First-principles data

When LiMnCrO₄ (lithium manganese chromium oxide) (P4₁22) is calculated with r2SCAN+U, the bulk modulus is 143 GPa.
When GdAu₃O₆ (gadolinium gold oxide) (R3̄) is calculated with r2SCAN, the bulk modulus is 69 GPa.
We ran r2SCAN+U on langbeinite-type Tl₂Ni₂(SO₄)₃ and found that its bulk modulus is 71 GPa.
When MgMn5O7F (R3m) is calculated with r2SCAN+U, the bulk modulus is 144 GPa.
We ran r2SCAN+rVV10 on the Ra-Pt-Bi compound RaPtBi (P6̄m2) and found that its bulk modulus is 56 GPa.
When brannerite-type magnesium metavanadate (C2/m) is calculated with r2SCAN, the bulk modulus is 59 GPa.
We ran r2SCAN on the Co-Ni-Cu compound CoNi₂Cu (R3̄m) and found that its bulk modulus is 205 GPa.
We ran r2SCAN+rVV10 on (ClF₂)(PF₆) (P1̄) and found that its bulk modulus is 18 GPa.
When InGaHf2N2Cl2 (P-3) is calculated with r2SCAN, the bulk modulus is 34 GPa.
When Li₂GeSe₃ (Imm2) is calculated with r2SCAN+rVV10, the bulk modulus is 34 GPa.
We ran PBEsol on Y₃AlSi₅ (yttrium aluminum silicide) (I4₁md) and found that its bulk modulus is 92 GPa.
We ran r2SCAN+U on LaCu₄Ti₂TaO₁₂ (P1̄) and found that its bulk modulus is 205 GPa.